[r2SCAN+rVV10 on rescaled r2SCAN geometries] titanium disilicide (No. 63), O bound to the Ti vacancy, O next to 3 Si, including the vacancy's formation, O taken from H2O with release of H2, removed Ti referred to the pure element (remark: not checked against measurements): E_sol (no ZPE) = 3.68 eV, impurity solution energy after r2SCAN zero-point correction = 3.46 eV
[DFT (r2SCAN)] NiSi (Pnma), B trapped at a vacancy of Ni, B next to 4 Si and 1 Ni, including the vacancy's formation, B taken from α-rhombohedral B, removed Ni referred to the pure element (remark: not checked against measurements): E_sol (no ZPE) = 3.04 eV
[HSE06 on r2SCAN geometries] interstitial Ga in amorphous Al2O3, charge +2, Fermi level at mid-gap, mean over cells' lowest sites (remark: not checked against measurements; a learned potential made the glass): formation energy with μ_Ga set to the energy of an isolated Ga atom = -1.46 eV
[DFT (r2SCAN)] rhodium aluminide (No. 221), B bound to the Al vacancy, B next to 4 Rh and 1 Al, including the vacancy's formation, B taken from B2H6 with release of H2, removed Al referred to the pure element (remark: not checked against measurements): E_sol (no ZPE) = 3.37 eV, E_sol (with ZPE) = 3.00 eV
[DD-PBE0 on r2SCAN geometries] interstitial Ca in amorphous AlN, charge 0, mean over cells' lowest sites (remark: not checked against measurements; a learned potential made the glass): formation energy with μ_Ca set to the energy of an isolated Ca atom = -1.38 eV
[DD-PBE0 on r2SCAN geometries] isolated Cu atom dissolved in a-SiO2 (OH:Si = 1:6), charge +2, Fermi level at mid-gap, mean over cells' lowest sites (remark: not checked against measurements; the glass is a bond-switching model): formation energy with μ_Cu set to the energy of an isolated Cu atom = -1.00 eV
[HSE06 on r2SCAN geometries] an extra Sr atom in hydrogenated amorphous silicon carbonitride (SiCN:H) with 39% H, charge +2, Fermi level at mid-gap, mean over cells' lowest sites (remark: not checked against measurements; the glass is a bond-switching model; the glass settled further in some cells): formation energy with μ_Sr set to the energy of an isolated Sr atom = -1.71 eV
[DFT (r2SCAN)] interstitial ruthenium impurity in amorphous hydrogenated carbon (a-C:H, 36% H), charge +2, Fermi level at mid-gap, mean over cells' lowest sites (remark: not checked against measurements; the glass is a bond-switching model): solution energy referenced to bulk Ru = 5.50 eV, formation energy with μ_Ru set to the energy of an isolated Ru atom = -0.78 eV
[HSE06 on r2SCAN geometries] sp²-bonded a-BN with one extra Cu atom, charge -1, Fermi level at mid-gap, mean over cells' lowest sites (remark: not checked against measurements; the glass is a bond-switching model; the glass settled further in some cells): formation energy with μ_Cu set to the energy of an isolated Cu atom = -1.49 eV
[PBEsol on r2SCAN geometries] interstitial La atom in a-SiOₓ (x = 1.5), charge +2, Fermi level at mid-gap, mean over cells' lowest sites (remark: not checked against measurements; the glass is a bond-switching model; the glass settled further in some cells): solution energy referenced to bulk La = 1.12 eV, formation energy with μ_La set to the energy of an isolated La atom = -3.62 eV
[PBEsol on r2SCAN geometries] titanium(IV) carbide (No. 225), platinum at the titanium position, rich limits set by the pure elements or spontaneous vacancies, ignoring other compounds (remark: not checked against measurements): solution energy of Pt under Ti-rich conditions, relative to bulk Pt = 3.35 eV, solution energy of Pt under C-rich conditions, relative to bulk Pt = 2.68 eV
[PBEsol on rescaled r2SCAN geometries] RuAl (Pm-3m), F trapped at a vacancy of Al, F next to 2 Al and 2 Ru, one Ru atom moved from its own site to a site of Al, including the vacancy's formation, F taken from HF with release of H2, removed Al referred to the pure element (remark: not checked against measurements): E_sol (no ZPE) = 4.61 eV, impurity solution energy after r2SCAN zero-point correction = 4.53 eV
[r2SCAN+rVV10 on rescaled r2SCAN geometries] wolfram (No. 229), phosphorus interstitial, most stable site, P next to 6 W, P taken from PH3 with release of H2 (remark: not checked against measurements): E_sol (no ZPE) = 5.75 eV, impurity solution energy after r2SCAN zero-point correction = 5.61 eV
[rev-vdW-DF2 on r2SCAN+rVV10 geometries] amorphous SiO2 with one OH group to six Si (modelled as Si36O75H6), one Ar atom, at one cell's lowest site, centred 3.01 Å from the nearest atom of the undisturbed glass, closest contact Ar to O 3.11 Å (remark: not checked against measurements; the glass is a bond-switching model): solution energy E_sol (gas-phase reference, negative = bound) = -0.19 eV
[rev-vdW-DF2 on r2SCAN+rVV10 geometries] a-ZrO2, one Kr atom, at one cell's lowest site, centred 2.26 Å from the nearest atom of the undisturbed glass, closest contact Kr to O 2.53 Å (remark: not checked against measurements; a learned potential made the glass; bonds of the glass change): solution energy E_sol (gas-phase reference, negative = bound) = 2.00 eV
[r2SCAN+rVV10] a-SiC:H (42 at.% H, Si40C44H60), one triplet O2 molecule, at one cell's lowest site, centred 2.24 Å from the nearest atom of the undisturbed glass, closest contact O to H 2.42 Å (remark: not checked against measurements; the glass is a bond-switching model; the search can miss sites where the gas takes an electron or reacts): solution energy E_sol (gas-phase reference, negative = bound) = -0.14 eV, zero-point energy correction to the solution energy = 0.03 eV
[PBEsol on rescaled r2SCAN geometries] OsAl (No. 221), C bound to the Os vacancy, C next to 2 Al and 3 Os, including the vacancy's formation, C taken from CH4 with release of H2, removed Os referred to the pure element (remark: not checked against measurements): E_sol (no ZPE) = 4.14 eV, impurity solution energy after r2SCAN zero-point correction = 3.62 eV
[PBE0-D3(BJ) on r2SCAN+rVV10 geometries] a-Al2SiO5, one H2 molecule, at one cell's lowest site, centred 2.68 Å from the nearest atom of the undisturbed glass, closest contact H to O 2.50 Å (remark: not checked against measurements; a learned potential made the glass): solution energy E_sol (gas-phase reference, negative = bound) = -0.15 eV
[PBEsol on r2SCAN geometries] tantalum(IV) carbide (No. 225), silver at the carbon position, rich limits set by the pure elements or spontaneous vacancies, ignoring other compounds (remark: not checked against measurements): solution energy of Ag under Ta-rich conditions, relative to bulk Ag = 5.31 eV, solution energy of Ag under C-rich conditions, relative to bulk Ag = 5.74 eV
[r2SCAN+rVV10] a-Al3O3N, one H2O molecule, at one cell's lowest site, centred 1.88 Å from the nearest atom of the undisturbed glass, closest contact H to O 1.77 Å (remark: not checked against measurements; a learned potential made the glass; bonds of the glass change; for the intact gas, which may also react with the glass): solution energy E_sol (gas-phase reference, negative = bound) = -0.19 eV, zero-point energy correction to the solution energy = 0.14 eV
[rev-vdW-DF2 on r2SCAN+rVV10 geometries] borosilicate glass (Si30B8O72 model, Si:B = 15:4), one H2 molecule, at one cell's lowest site, centred 3.07 Å from the nearest atom of the undisturbed glass, closest contact H to O 2.75 Å (remark: not checked against measurements; the glass is a bond-switching model): solution energy E_sol (gas-phase reference, negative = bound) = -0.14 eV
[DFT (r2SCAN)] Ir (Fm-3m), P trapped at a vacancy, P next to 12 Ir, including the vacancy's formation, P taken from PH3 with release of H2 (remark: not checked against measurements): E_sol (no ZPE) = 1.28 eV, E_sol (with ZPE) = 1.07 eV
[optB86b-vdW on r2SCAN geometries] tantalum heminitride (No. 162), aluminum at the nitrogen position, the lowest of the inequivalent sites, rich limits set by the pure elements or spontaneous vacancies, ignoring other compounds (remark: not checked against measurements): solution energy of Al under Ta-rich conditions, relative to bulk Al = 4.20 eV, solution energy of Al under N-rich conditions, relative to bulk Al = 7.29 eV
[r2SCAN on r2SCAN+rVV10 geometries] organosilicate glass (SiCOH) with 25% of the bridging O atoms replaced by CH2 (Si32C16O48H32 supercell), one Ar atom, at one cell's lowest site, centred 2.85 Å from the nearest atom of the undisturbed glass, closest contact Ar to H 2.88 Å (remark: not checked against measurements; the glass is a bond-switching model): solution energy E_sol (gas-phase reference, negative = bound) = -0.05 eV
[r2SCAN+rVV10] porous organosilicate glass (SiCOH) with two methyl groups to three Si (modelled as Si27C18O45H54), one HCl molecule, at one cell's lowest site, centred 3.01 Å from the nearest atom of the undisturbed glass, closest contact H to O 1.78 Å (remark: not checked against measurements; the glass is a bond-switching model): solution energy E_sol (gas-phase reference, negative = bound) = -0.44 eV, zero-point energy correction to the solution energy = 0.05 eV
[DD-PBE0 on r2SCAN geometries] an extra Ge atom in hydrogenated amorphous silicon nitride (SiN:H) with 20% H, charge +1, Fermi level at mid-gap, mean over cells' lowest sites (remark: not checked against measurements; the glass is a bond-switching model; the guest binds to a flaw of the glass in some cells): formation energy with μ_Ge set to the energy of an isolated Ge atom = -1.15 eV
[DFT (r2SCAN)] interstitial Ta in amorphous Ru37Ta37N26, relaxed from the largest voids, mean over sites (remark: not checked against measurements; a learned potential made the glass): solution energy referenced to bulk Ta = 0.24 eV
[PBEsol on r2SCAN geometries] Ru interstitial in hydrogenated amorphous silicon carbonitride (a-SiCN:H, 21 at.% H), charge +3, Fermi level at mid-gap, mean over cells' lowest sites (remark: not checked against measurements; the glass is a bond-switching model; the guest binds to a flaw of the glass in some cells; the glass settled further in some cells; this method may prefer other sites): solution energy referenced to bulk Ru = 5.21 eV, formation energy with μ_Ru set to the energy of an isolated Ru atom = -2.55 eV
[PBEsol on r2SCAN geometries] interstitial Ru in amorphous Ta40W35Si25, relaxed from the largest voids, mean over sites (remark: not checked against measurements; a learned potential made the glass; the glass settled further at some sites): solution energy referenced to bulk Ru = -0.02 eV
[r2SCAN on r2SCAN+rVV10 geometries] borophosphosilicate glass (BPSG) with 3 B and 2 P atoms per 14 Si atoms (Si28B6P4O75 cell), one H2O molecule, at one cell's lowest site, centred 1.93 Å from the nearest atom of the undisturbed glass, closest contact H to O 1.36 Å (remark: not checked against measurements; the glass is a bond-switching model): solution energy E_sol (gas-phase reference, negative = bound) = -0.47 eV
[r2SCAN+rVV10 on rescaled r2SCAN geometries] IrAl (No. 221), P bound to the Al vacancy, P next to 8 Ir and 6 Al, including the vacancy's formation, P taken from PH3 with release of H2, removed Al referred to the pure element (remark: not checked against measurements; the real crystal is probably full of vacancies, unlike this ideal one): E_sol (no ZPE) = 3.77 eV, impurity solution energy after r2SCAN zero-point correction = 3.56 eV
[DFT (r2SCAN)] tantalum disilicide (No. 180), titanium interstitial (remark: not checked against measurements): solution energy of Ti relative to bulk Ti = 4.57 eV